Calculated properties

Crystal & Space group & Case & Functional & Remark & Result \\
\hline
Heusler ScPd2Al & Fm-3m & (110) surface, ending in ScPd2Al over ScPd2Al & r²SCAN & - & workfunction 4.01 eV \\
BaAgSb & P63/mmc & (0001) surface, ending in half a plane of Ba over AgSb & r2SCAN+rVV10 & The ionisation energy lies outside the usual range, so it may be wrong & surface energy per unit area 0.89 J/m² \\
Al$_{0.75}$Ga$_{1.25}$O$_{3}$ & R$\bar{3}$c & randomly mixed alloy & r²SCAN & - & mean atomic volume 9.2 Å^3/atom \\
rhombohedral Ge1 O4 Zn2 & R$\bar{3}$ & (21$\bar{3}$1) surface, top layer Zn, then Zn and O, from the bulk band edges & HSE & - & electron affinity 4.25 eV \\
HfO2 & P21/c & La migration by the interstitial mechanism, monoclinic, charge +3 & HSE & In r2SCAN a form with the displaced host atom further from the guest, or the host further rearranged, lies up to 0.1 eV below the lowest compact form & migration barrier E$_{m}$ in the [1 1 0] direction 2.12 eV \\
trigonal H6 Mg1 Sr2 & P$\bar{3}$m1 & Cu$_{\mathrm{Mg}}$, at the chemical potentials of the host's decomposition phases & r2SCAN with HSE06 band edges & further charges may be stable & defect formation energy at mid-gap 2.10 eV \\
skutterudite IrP$_{3}$ & - & V$_{\mathrm{Ir}}$, in the growth limit that most favours this defect & r2SCAN with HSE06 band edges & further charges may be stable & formation energy at the VBM for charge state 0 3.08 eV; formation energy at the VBM for charge state -1 3.09 eV; formation energy at the VBM for charge state -2 3.12 eV; formation energy at the VBM for charge state -3 3.20 eV \\
orthorhombic Ge1 S4 Sc6 & Cmcm & (100) surface, top layer Ge1 S4 Sc6, then Ge1 S4 Sc6 & r²SCAN & - & azimuthally averaged tensile surface stress 0.3 N/m \\